| Compound | Space group | Theory | Result |
|---|---|---|---|
| Ca<sub>3</sub>In<sub>3</sub>IrSn<sub>2</sub> | P-62m, hexagonal | r2SCAN | bare intraband plasma frequency ħω_p 3.52 eV; minimum principal-axis bare plasma energy ħω_p,min 3.45 eV; lowest plasmon energy 12.66 eV; α<sub>s</sub> (opaque sample) 47 %; visible light transmittance of a 10 nm film 23 %; width of the hyperbolic region 0.00 eV |
| VWMo2 | P4/mmm | r2SCAN | bare intraband plasma frequency ħω_p 7.40 eV; lowest plasmon energy 11.24 eV; −Re(ε)/Im(ε) at a wavelength of 633 nm 0.07; α<sub>s</sub> (opaque sample) 35 %; visible light transmittance of a 10 nm film 17 %; width of the hyperbolic region 0.00 eV |
| PdPt<sub>3</sub>W<sub>2</sub> | Pmm2, orthorhombic | r2SCAN | bare intraband plasma frequency ħω_p 5.64 eV; minimum principal-axis bare plasma energy ħω_p,min 3.53 eV; lowest plasmon energy 20.19 eV; α<sub>s</sub> (opaque sample) 39 %; visible light transmittance of a 10 nm film 15 %; width of the hyperbolic region 0.12 eV |
| RuPt | Pmmn | r2SCAN | bare intraband plasma frequency ħω_p 7.12 eV; minimum principal-axis bare plasma energy ħω_p,min 5.60 eV; −Re(ε)/Im(ε) at a wavelength of 633 nm 0.90; α<sub>s</sub> (opaque sample) 20 %; visible light transmittance of a 10 nm film 9 %; width of the hyperbolic region 0.00 eV |
| YSc3Ru2 | P4/mmm | r2SCAN | bare intraband plasma frequency ħω_p 3.66 eV; minimum principal-axis bare plasma energy ħω_p,min 3.31 eV; lowest plasmon energy 11.63 eV; α<sub>s</sub> (opaque sample) 44 %; visible light transmittance of a 10 nm film 31 %; width of the hyperbolic region 0.00 eV |
| AgZr4Se8 | R-3m | r2SCAN+rVV10 | bare intraband plasma frequency ħω_p 2.22 eV; minimum principal-axis bare plasma energy ħω_p,min 0.91 eV; lowest plasmon energy 0.80 eV; transparency bandwidth above the plasmon resonance 0.58 eV; α<sub>s</sub> (opaque sample) 67 %; visible light transmittance of a 10 nm film 40 % |
| Ag<sub>5</sub>O<sub>5</sub>Te | C2/m, monoclinic | r2SCAN | bare intraband plasma frequency ħω_p 1.86 eV; minimum principal-axis bare plasma energy ħω_p,min 0.73 eV; lowest plasmon energy 1.10 eV; interband absorption edge 1.10 eV; transparency bandwidth above the plasmon resonance 0.00 eV; α<sub>s</sub> (opaque sample) 76 % |
| Al<sub>6</sub>CuSi<sub>2</sub> | P-62m, hexagonal | r2SCAN | bare intraband plasma frequency ħω_p 6.73 eV; minimum principal-axis bare plasma energy ħω_p,min 6.12 eV; lowest plasmon energy 17.01 eV; −Re(ε)/Im(ε) at a wavelength of 633 nm 0.38; α<sub>s</sub> (opaque sample) 24 %; visible light transmittance of a 10 nm film 8 % |
| Pd<sub>5</sub>Pt<sub>2</sub>Ta | Pbam, orthorhombic | r2SCAN | bare intraband plasma frequency ħω_p 3.67 eV; minimum principal-axis bare plasma energy ħω_p,min 2.96 eV; lowest plasmon energy 22.25 eV; −Re(ε)/Im(ε) at a wavelength of 633 nm 0.24; α<sub>s</sub> (opaque sample) 34 %; visible light transmittance of a 10 nm film 15 % |
| Cu<sub>2</sub>InSr<sub>5</sub> | I4/mcm, tetragonal | r2SCAN | bare intraband plasma frequency ħω_p 2.09 eV; lowest plasmon energy 9.35 eV; −Re(ε)/Im(ε) at a wavelength of 633 nm 0.60; α<sub>s</sub> (opaque sample) 39 %; visible light transmittance of a 10 nm film 43 %; width of the hyperbolic region 0.00 eV |
| Ni<sub>3</sub>Pd | I4/mmm, tetragonal | r2SCAN | bare intraband plasma frequency ħω_p 7.03 eV; −Re(ε)/Im(ε) at a wavelength of 633 nm 0.71; α<sub>s</sub> (opaque sample) 25 %; visible light transmittance of a 10 nm film 19 %; width of the hyperbolic region 0.00 eV; mean imaginary part of the interband dielectric function from 800 to 2500 nm 35 |
| AlZnZr | P-6m2, hexagonal | r2SCAN | bare intraband plasma frequency ħω_p 3.91 eV; minimum principal-axis bare plasma energy ħω_p,min 2.79 eV; lowest plasmon energy 15.86 eV; α<sub>s</sub> (opaque sample) 49 %; visible light transmittance of a 10 nm film 28 %; width of the hyperbolic region 0.00 eV |